Q: What does MS-B86bl give for Ti substituting for Nb in NbV2 in Fd-3m (1 in 8) (remark: doubtful: it includes the strain energy of another functional's geometry)?
A: The substitution energy is 0.39 eV.

Task: estimate the LDA result for a neutral F interstitial defect in CdFe2O4 in I41/amd (28-atom cell) (remark: doubtful: the moment doesn't fit the electron count, so bands are partly filled on this k-mesh).
Answer: total magnetic moment per cell 1.142 μB and largest single-site spin moment (m_max) 3.957 μB

Q: What does r²SCAN give for the neutral Ni vacancy in gersdorffite-P213 (AsNiS) (24-atom cell)?
A: The mean outward relaxation of the nearest neighbours around the defect is 0.010 Å and the maximum host-atom displacement is 0.072 Å.

Task: estimate the GGA-PBEsol result for the (10-10) surface of Ag6Ba2In in P-3m1 (10.9 Å film).
Answer: work function 2.47 eV

Q: What does r²SCAN give for CaAgCu2Ni2 in Imm2?
A: The aggregate shear-wave velocity V_S is 2.604 km/s and the θ_D from the mean sound velocity is 357.0 K.

Task: estimate the GGA-PBEsol result for a substitutional Cd impurity at the In site (next to 3 Ag and 9 In) in Ag3In4Sn in P3m1 (1 in 16).
Answer: substitution energy -0.07 eV

Q: What does r2SCAN+D3(BJ)-ATM give for the (100) surface of InPt2Sr2 in C2/c (19.9 Å film) (remark: doubtful: it includes the strain energy of another functional's geometry)?
A: The surface energy per unit area is 1.01 J m-2.

Task: estimate the HSE result for Y2NbVSe8 in I-4 (remark: doubtful: it includes the strain energy of another functional's geometry).
Answer: ΔH_mix relative to YVSe4 (I41/a) and YNbSe4 (I41/a) 2.132 meV/atom

Task: estimate the GW (G0W0 from PBE) result for GeK2MgS4 in C2.
Answer: calculated band gap 4.58 eV

Task: estimate the vdW-DF3-opt2 result for the (110) surface of CNbTa3 in C2/m (12.5 Å film).
Answer: N(E) within ~0.2 eV of E_F 0.786 states/eV per atom

Task: estimate the HSE result for a substitutional Te impurity at the Se site in NiAs-type SeTi (1 in 18).
Answer: N(E) within ~0.4 eV of E_F 0.413 states/eV per atom

Q: What does GGA-PBEsol give for a thin film exposing the (001) face of InPtSr (about 14 Å thick (on the ordered crystal's own axes), with Au for the outermost Pt)?
A: The work function is 3.61 eV.